Calculated properties

- InPS3Se in P1: PBEsol shear modulus (Hill average) 11.92 GPa, Young's modulus (Hill average) 29.91 GPa, Poisson's ratio (Hill average) 0.255
- YBi5Sc2O12 in No. 1: SevenNet-0 (machine-learned potential) shear modulus (Hill average) 32.34 GPa, Young's modulus (Hill average) 85.85 GPa, highest zone-centre vibration of the computed cell 558.2 cm⁻¹, energy of mixing from Y3ScO6 and Bi3ScO6 in the R-3 structure 5.258 meV/atom, Poisson's ratio (Hill average) 0.327, longitudinal speed of sound in a polycrystal 4.125 km/s
- Mg5Pd4Sn in P4/mmm: SevenNet-l3i5 (machine-learned potential) shear modulus (Hill average) 14.00 GPa, Young's modulus (Hill average) 39.74 GPa, elastic constant C11 91.69 GPa, elastic constant C12 77.14 GPa, elastic constant C13 76.93 GPa, elastic constant C33 90.94 GPa
- Pt5Cu in C2/m: MEAM (force field) shear modulus (Hill average) 60.39 GPa, Young's modulus (Hill average) 167.8 GPa, Poisson's ratio (Hill average) 0.390, longitudinal speed of sound in a polycrystal 4.120 km/s, transverse speed of sound in a polycrystal 1.753 km/s, elastic Debye temperature 241.2 K
- ZrFeSb in No. 186: PET-OMat-S (machine-learned potential) shear modulus (Hill average) 59.80 GPa, Young's modulus (Hill average) 154.1 GPa, elastic constant C11 217.9 GPa, elastic constant C12 102.9 GPa, elastic constant C13 79.86 GPa, elastic constant C33 154.8 GPa
- Pd2Cu7Al2Sn in No. 44: PET-OMat-S (machine-learned potential) shear modulus (Hill average) 34.03 GPa, Young's modulus (Hill average) 93.79 GPa, highest zone-centre vibration of the computed cell 266.9 cm⁻¹, energy of mixing from Pd2Cu7Sn3 and Pd2Cu7Al3 in the Imm2 structure 5.060 meV/atom, Poisson's ratio (Hill average) 0.378, longitudinal speed of sound in a polycrystal 4.537 km/s
- ZrV2Ru3 in No. 123: SevenNet-0 (machine-learned potential) shear modulus (Hill average) 37.26 GPa, Young's modulus (Hill average) 105.5 GPa, elastic constant C11 267.3 GPa, elastic constant C12 191.0 GPa, elastic constant C13 178.0 GPa, elastic constant C33 244.7 GPa
- Zn4SSe2Te in No. 160: MACE-MPA-0 (machine-learned potential) shear modulus (Hill average) 23.65 GPa, Young's modulus (Hill average) 61.64 GPa, elastic constant C11 87.74 GPa, elastic constant C12 34.69 GPa, elastic constant C13 30.11 GPa, elastic constant C33 104.9 GPa
- tribarium tungstate (Ba3WO6) in No. 148: PBEsol shear modulus (Hill average) 23.01 GPa, Young's modulus (Hill average) 63.56 GPa, elastic constant C11 131.1 GPa, elastic constant C12 67.99 GPa, elastic constant C13 72.50 GPa, elastic constant C33 114.9 GPa
- Pt5Cu7 in No. 12: MEAM (force field) shear modulus (Hill average) 46.06 GPa, Young's modulus (Hill average) 127.3 GPa, Poisson's ratio (Hill average) 0.382, longitudinal speed of sound in a polycrystal 4.039 km/s, transverse speed of sound in a polycrystal 1.767 km/s, elastic Debye temperature 250.6 K
- Ca3Au3PSb2 in No. 189: PET-OMat-S (machine-learned potential) shear modulus (Hill average) 21.60 GPa, Young's modulus (Hill average) 57.91 GPa, elastic constant C11 100.3 GPa, elastic constant C12 49.64 GPa, elastic constant C13 42.49 GPa, elastic constant C33 80.10 GPa
- ScGa3Al3N7 in R3m: MACE-MPA-0 (machine-learned potential) shear modulus (Hill average) 127.1 GPa, Young's modulus (Hill average) 319.9 GPa, elastic constant C11 436.9 GPa, elastic constant C12 133.3 GPa, elastic constant C13 90.41 GPa, elastic constant C33 487.7 GPa
- Cd4HgS3Se2 in R3m: PBEsol shear modulus (Hill average) 16.20 GPa, Young's modulus (Hill average) 44.42 GPa, elastic constant C11 84.64 GPa, elastic constant C12 46.33 GPa, elastic constant C13 40.98 GPa
- In5P4Sb in I-4m2: PBEsol shear modulus (Hill average) 28.41 GPa, Young's modulus (Hill average) 73.64 GPa, elastic constant C11 104.3 GPa, elastic constant C12 29.76 GPa, elastic constant C13 47.47 GPa
- Zr2SeS in No. 74: MACE-MPA-0 (machine-learned potential) shear modulus (Hill average) 35.75 GPa, Young's modulus (Hill average) 88.69 GPa, highest zone-centre vibration of the computed cell 238.4 cm⁻¹, energy of mixing from ZrS and ZrSe in the P4/nmm structure 25.93 meV/atom, Poisson's ratio (Hill average) 0.240, longitudinal speed of sound in a polycrystal 4.178 km/s
- Sc4Rh2CuZn in No. 166: MACE-MPA-0 (machine-learned potential) shear modulus (Hill average) 37.55 GPa, Young's modulus (Hill average) 99.87 GPa, elastic constant C11 148.4 GPa, elastic constant C12 73.21 GPa, elastic constant C13 71.88 GPa, elastic constant C33 149.3 GPa